At the SevenNet-0 (machine-learned potential) level, rhombohedral InGa2AlSb4 (space group R3m) ([0001] axis strained by +3%, remaining dimensions unchanged) shows an elastic strain energy of 5.447 meV atom⁻¹ and a longitudinal stress in uniaxial tension (+) or compression (−) of 1.777 GPa.
At the PET-OMAD-S+D3(BJ) (machine-learned potential) level, tetragonal Ir2ZnB2 (space group I4/mmm) (-3.6% biaxial strain parallel to (001), zero out-of-plane strain) shows an elastic strain energy of 53.38 meV atom⁻¹ and a ⟨σ_∥⟩ (tension positive) of -24.21 GPa.
At the r2SCAN meta-GGA level, orthorhombic SnSi4Ge5 (space group Imm2) ((001) plane strained biaxially by +2%) shows an elastic strain energy of 7.670 meV atom⁻¹ and a ⟨σ_∥⟩ (tension positive) of 2.749 GPa.
At the PET-MAD-S 1.6+D3(BJ) (machine-learned potential) level, monoclinic Se3Cl2 (space group P21/c) (-1.2% [100] uniaxial strain) shows an elastic strain energy of 0.285 meV atom⁻¹ and a longitudinal stress in uniaxial tension (+) or compression (−) of -0.294 GPa.
At the PET-MAD-S 1.6+D3(BJ) (machine-learned potential) level, Sr2GaSbO6 (space group Fm-3m) (+2% biaxial strain in the (110) plane, other dimensions held) shows an elastic strain energy of 11.72 meV atom⁻¹ and a ⟨σ_∥⟩ (tension positive) of 7.372 GPa.
According to SevenNet-l3i5+D3(BJ) (machine-learned potential), monoclinic ScInAl2N4 (space group Pm) (+1.5% biaxial strain parallel to (100), zero out-of-plane strain) has an elastic strain energy of 6.989 meV atom⁻¹ and a ⟨σ_∥⟩ (tension positive) of 5.813 GPa.
According to DFT (PBE), a sheet of LuLaTe6 (+1.5% biaxial strain in its plane) has an elastic strain energy of 5.571 meV atom⁻¹ and a mean normal membrane stress (tension positive) of 2.401 N/m.
At the DFT (PBE) level, Mg6SeTe5 (space group P3m1) (+5.4% shear strain between [1-100] and [0001]) shows an elastic strain energy of 3.326 meV atom⁻¹ and a shear stress σ_s of 0.596 GPa.
At the PET-MAD-S 1.6 (machine-learned potential) level, wurtzite SiGe (space group P63mc) (-1.5% [1-100] uniaxial strain) shows an elastic strain energy of 2.055 meV atom⁻¹ and a longitudinal stress in uniaxial tension (+) or compression (−) of -2.014 GPa.
According to PET-MAD-S 1.6 (machine-learned potential), orthorhombic W2Mo (space group Fmmm) (-0.75% [010] uniaxial strain) has an elastic strain energy of 0.830 meV atom⁻¹ and a longitudinal stress in uniaxial tension (+) or compression (−) of -2.242 GPa.
According to PET-OMat-S (machine-learned potential), monoclinic SnSi2 (space group Cm) ([100] axis strained by +3.6%, remaining dimensions unchanged) has an elastic strain energy of 11.38 meV atom⁻¹ and a longitudinal stress in uniaxial tension (+) or compression (−) of 3.899 GPa.
At the r2SCAN meta-GGA level, Ruddlesden–Popper Sr3Ir2O7 (space group Ccce) (+2% [100] uniaxial strain) shows an elastic strain energy of 1.866 meV atom⁻¹ and a longitudinal stress in uniaxial tension (+) or compression (−) of 2.362 GPa.